Q: What does PET-MAD-S 1.6 (machine-learned potential) give for ScIn3S6 (R32) (R32 order with 50% unlike pairs)?
A: The polycrystalline shear wave velocity is 2.494 km/s and the Debye temperature from elastic constants is 297.6 K.

Task: estimate the rMS-RPBEl result for ordered PtSe1.6Te0.4 (P3m1) (remark: doubtful: it includes the strain energy of another functional's geometry).
Answer: formation energy from the elements -0.3 eV/atom

Task: estimate the r²SCAN+D3(BJ) result for ordered AlSe0.25S0.75 (Cm) (remark: doubtful).
Answer: electron effective mass 0.45 m_e

Q: What does MACE-MPA-0 (machine-learned potential) give for CrAg5P (P4/mmm) (remark: not the ground state)?
A: The cell volume per atom is 18 Å^3/atom.

Task: estimate the r²SCAN result for Sr3Ge2O7 (Cmcm) (on the lattice of Sr3Sn2O7).
Answer: average nearest-neighbour interatomic distance 2.134 Å and Ge-site bond length averaged over the 6 nearest neighbours 1.994 Å

Task: estimate the HSE06 result for MgCd2Zn2O5 (P1) (-1% biaxial strain in the (001) plane).
Answer: calculated Eg 1.9 eV

Task: estimate the PBEsol result for Ag3TeSe4 (Pm-3m) (C2/m order with 50% unlike pairs).
Answer: formation energy from the elements 0.0 eV/atom

Task: estimate the r²SCAN result for Sr2CrTaO6 (P4/mbm) (spins alternating (100) planes).
Answer: calculated Eg 0.7 eV

Task: estimate the HISS+SOC result for V5Tl (Cmmm).
Answer: cell volume per atom 14 Å^3/atom

Task: estimate the HSE03 result for Ba2AuO2I (R-3m).
Answer: calculated Eg 3.2 eV

Q: What does PBEsol give for NbMnC (P-62m)?
A: The cell volume per atom is 10 Å^3/atom.

Q: What does PET-MAD-S 1.6 (machine-learned potential) give for Ba2TlSbO6 (P4/mmm) (P4/mmm order with 67% unlike pairs)?
A: The ΔE vs. Fm-3m order is 13.01 meV/atom.